r2SCAN+rVV10 gives single Sb atom on suspended single-layer GaS with one V_S in the top face (adsorbed from above) a net atomic charge of Sb from Bader analysis of -0.11 e, a Hirshfeld spin moment of Sb of 0.46 μB, a total magnetic moment of 1 μB and a shortest Sb-Ga distance of 2.64 Å.
DFT-r2SCAN gives Sb on N's site in beta-Si3N4 (P63/m) (charge +2, on the N site with 3 Si at 1.73 Å, atom: Sb with 5 N at 2.33 to 3.00 Å and 3 Si at 2.36 Å, part of the defect) a net Bader charge on Sb in the ground state of -0.58 e.
DFT-r2SCAN gives antimony on a tantalum site at a coherent twin boundary (CTB) on (112) in tantalum (#229) (laterally displaced from the ideal structure) a Bader charge of Sb at the site nearest the fault plane of -1.01 e, a d_min(Sb–X) at the site nearest the fault plane, X = any neighboring atom of 2.888 Å, a Bader charge of Sb far from the fault of -1.01 e, a nearest-neighbor distance of Sb far from the fault of 2.936 Å and a relaxation volume far from the fault of 2.6 Å^3.
DFT-r2SCAN predicts that cleavage along a (111) plane doped with Sb at Si sites in silicon (#227) (1.95 Sb atoms/nm² (1 per 4 primitive in-plane cells), charge-neutral supercell, cleavage plane between atomic layers 2.36 Å apart, Sb in the crystal prior to cleavage) has a q_Bader(Sb) of -0.44 e, a minimum Sb-Si distance of 2.547 Å and a dilation normal to the plane of the sheet of 0.09 Å.
DFT-r2SCAN gives antimony interstitial in amorphous Ti42C17N41 (largest-void insertion with ionic relaxation, mean of the per-site values) (remark: a learned potential made the glass) a QTAIM charge of Sb at the equilibrium position of 0.25 e, a Bader volume of Sb at its equilibrium site of 24.9 Å^3, an atomic magnetic moment of Sb at a local energy minimum of 0.0 μB and a nearest-neighbour distance from Sb at its equilibrium position of 2.22 Å.
r2SCAN+rVV10 predicts that one Sb atom on free-standing monolayer 1H-MoSe2 with O in place of one Se of the upper face (where it lands from above) has a net atomic charge of Sb from Bader analysis of 0.14 e, a Hirshfeld spin moment of Sb of 2.52 μB, a total magnetic moment of 3 μB and a shortest Sb-O distance of 2.92 Å.
DFT-r2SCAN gives substitutional Sb on the Cu site at the (111) intrinsic stacking fault in copper (#225) a Bader charge of Sb at the site nearest the fault plane of 0.08 e, a d_min(Sb–X) at the site nearest the fault plane, X = any neighboring atom of 2.607 Å, a Bader charge of Sb far from the fault of 0.08 e, a nearest-neighbor distance of Sb far from the fault of 2.606 Å and a relaxation volume far from the fault of 11.6 Å^3.
r2SCAN+rVV10 gives one Sb atom on free-standing single-layer 1H-MoS2 with 3 vacant S columns around one ring (where the adatom comes to rest) a net atomic charge of Sb from Bader analysis of -0.09 e, a Hirshfeld spin moment of Sb of 0.03 μB, a total magnetic moment of 1 μB and a shortest Sb-Mo distance of 2.70 Å.
DFT-PBEsol gives cleavage along a (0001) plane doped with Sb at Co sites in cobalt (#194) (1 Sb per 4 primitive in-plane unit cells (planar density 4.78 × 10¹⁴ cm⁻²), electrically neutral cell, cleaved between layers initially 1.98 Å apart, Sb on the relaxed fracture surface) a q_Bader(Sb) of 0.12 e, a minimum Sb-Co distance of 2.585 Å, a z(Sb) − z(topmost host atom) of 0.80 Å and a μ(Sb) of 0.02 μB.
r2SCAN+rVV10 gives one Sb atom on defect-free freestanding single-layer 1H-WS2 (where the adatom comes to rest) a net atomic charge of Sb from Bader analysis of 0.07 e, a Hirshfeld spin moment of Sb of 2.72 μB, a total magnetic moment of 3 μB and a shortest Sb-S distance of 3.63 Å.
DFT-r2SCAN predicts that antimony interstitial in amorphous SiO2 (charge q = 0, average of all cells) (remark: a learned potential made the glass) has a Bader charge of Sb at the start of migration of 0.42 e, a total magnetization at the starting point of the migration path of 2 μB, a closest-atom distance from Sb at the starting site for migration of 2.81 Å and an elastic strain energy of the glass network at the start of migration of 2.64 eV.
DFT-r2SCAN predicts that an interstitial Sb atom in organosilicate glass (SiCOH) with 25% CH2 bridges (charge q = 0, average of all cells) (remark: the glass is a bond-switching model) has a Bader charge of Sb at the highest-energy point of the migration path of 0.28 e, a total spin moment at the transition state (TS) of the hop of 1 μB, a closest-atom distance from Sb in the transition-state configuration for migration of 1.79 Å and a strain energy of the amorphous host at the migration saddle point of 1.63 eV.